DFT results

Formula; Symmetry; Functional; Result
Mg4Au5Ga; P4/mmm; r2SCAN; "Au 5d PDOS at EF (states/eV/Au atom) 0.059; Ga 4s PDOS at EF (states/eV/Ga atom) 0.17; Ga 4p PDOS at EF (states/eV/Ga atom) 0.38"
Cr4HgCuS8; F-43m, cubic; r2SCAN; "Cu 3d PDOS at EF (states/eV/Cu atom) 0.75; Hg 5d PDOS at EF (states/eV/Hg atom) 0.058; Cr 3d PDOS at EF (states/eV/Cr atom) 0.32; S 3p PDOS at EF (states/eV/S atom) 0.39"
Ga2IrLa8; C2/m, monoclinic; r2SCAN; "La 5d PDOS at EF (states/eV/La atom) 0.82; La 4f PDOS at EF (states/eV/La atom) 0.10; Ir 5d PDOS at EF (states/eV/Ir atom) 0.37; Ga 4s PDOS at EF (states/eV/Ga atom) 0.020; Ga 4p PDOS at EF (states/eV/Ga atom) 0.20"
FeNb4Ta5; P4/mmm, tetragonal; r2SCAN; "Ta 5d PDOS at EF (states/eV/Ta atom) 0.95; Nb 4d PDOS at EF (states/eV/Nb atom) 1.10; Fe 3d PDOS at EF (states/eV/Fe atom) 0.66"
La6C2NCl3; C2/m, monoclinic; r2SCAN; "La 5d PDOS at EF (states/eV/La atom) 0.68; La 4f PDOS at EF (states/eV/La atom) 0.083; C 2p PDOS at EF (states/eV/C atom) 0.055; N 2p PDOS at EF (states/eV/N atom) 0.020; Cl 3p PDOS at EF (states/eV/Cl atom) 0.026"
Au5Pd6Ti; Cmmm, orthorhombic; r2SCAN; "Ti 3d PDOS at EF (states/eV/Ti atom) 0.83; Pd 4d PDOS at EF (states/eV/Pd atom) 0.27; Au 5d PDOS at EF (states/eV/Au atom) 0.12"
WPd4Pt; P2/m; r2SCAN; "W 5d PDOS at EF (states/eV/W atom) 0.96; Pd 4d PDOS at EF (states/eV/Pd atom) 0.54; Pt 5d PDOS at EF (states/eV/Pt atom) 0.53"
SnCu2La; Pmmn, orthorhombic; r2SCAN; "La 5d PDOS at EF (states/eV/La atom) 0.92; La 4f PDOS at EF (states/eV/La atom) 0.080; Cu 3d PDOS at EF (states/eV/Cu atom) 0.069; Sn 5s PDOS at EF (states/eV/Sn atom) 0.020; Sn 5p PDOS at EF (states/eV/Sn atom) 0.27"
Ga2ZnMg8; Immm, orthorhombic; r2SCAN; "Zn 3d PDOS at EF (states/eV/Zn atom) 0.006; Ga 4s PDOS at EF (states/eV/Ga atom) 0.049; Ga 4p PDOS at EF (states/eV/Ga atom) 0.45"
In3AgZr12; P4/mmm, tetragonal; r2SCAN; "Zr 4d PDOS at EF (states/eV/Zr atom) 1.06; Ag 4d PDOS at EF (states/eV/Ag atom) 0.10; In 5s PDOS at EF (states/eV/In atom) 0.019; In 5p PDOS at EF (states/eV/In atom) 0.21"
Sn13Co4Ca7; P4/m, tetragonal; r2SCAN; "Ca 3d PDOS at EF (states/eV/Ca atom) 0.28; Co 3d PDOS at EF (states/eV/Co atom) 1.00; Sn 5s PDOS at EF (states/eV/Sn atom) 0.042; Sn 5p PDOS at EF (states/eV/Sn atom) 0.32"
Sr6RhAu2N; P21/c; r2SCAN; "Sr 4d PDOS at EF (states/eV/Sr atom) 0.45; Rh 4d PDOS at EF (states/eV/Rh atom) 0.17; Au 5d PDOS at EF (states/eV/Au atom) 0.027; N 2p PDOS at EF (states/eV/N atom) 0.29"